Calculated properties

formula  symmetry  system  method  WF [eV]
Sc₃Hf₂B₄N₃  #186  (101̄0) face  r2SCAN  3.29
YCo₂P₂  #139  (101) face  r2SCAN  4.84